First-principles data

Li2PbF6 (space group R3) was studied in HSE, where its calculated E_gap equals 5.62 eV.